DFT results

PBE gives an isolated sheet of InGa3Se2S2 (space group Pm, no. 6) (1-layer) an electron affinity χ of 3.79 eV.
PBE predicts that the (010) surface of Sc2InAlN4 (space group C2/m) (7.9 Å film) has an electron affinity χ of 3.35 eV.
PBE+D3(BJ) predicts that an isolated sheet of SiS2 (space group P42/nmc, no. 137) (4-layer) has an electron affinity χ of 3.98 eV.
r2SCAN predicts that a (11-20)-oriented surface of Al2CS (space group R3m, no. 160) (6.9 Å thick film) has an electron affinity χ of 3.48 eV.
r2SCAN predicts that a slab model of the (111) surface of Ag2O (thickness ≈ 11 Å, Se substituted for the outermost O) has an electron affinity χ of 4.37 eV.
SCAN gives a (110)-oriented surface of chalcopyrite AgAlTe2 (13.2 Å thick film) an electron affinity χ of 3.90 eV.
LDA predicts that an isolated sheet of hexagonal GaS (2-layer) has an electron affinity χ of 3.97 eV.
rev-vdW-DF2 predicts that a (11-20)-oriented surface of PdTeSe (space group P3m1, no. 156) (3.9 Å thick film) has an electron affinity χ of 4.35 eV.
PBEsol predicts that Se at the Te position (next to 2 Bi and 1 Sb) in a sheet of BiSbTe3 (sublattice concentration 1/12) (remark: doubtful) has an electron affinity χ of 4.63 eV.
revPBE gives a (11-20)-oriented surface of KYS2 (space group R-3m, no. 166) (10.1 Å thick film) an electron affinity χ of 2.23 eV.
PBE gives the (11-20) surface of In2PAs (space group P3m1) (10.7 Å film) an electron affinity χ of 4.17 eV.
As measured, Ta2O5 (phase not stated) has an electron affinity of 3.2 eV. PBEsol predicts that a (010)-oriented surface of Ta2O5 (space group Pmmn, no. 59) (13.0 Å thick film) has an electron affinity χ of 4.75 eV.